Calculated properties

Zr3AlCN in P-3m1, #164, neutral point defect Va_Zr (next to 3 C), 36-atom cell / hybrid DFT (HSE06) / density of states within about 0.4 eV of the Fermi level 0.347 states/eV per atom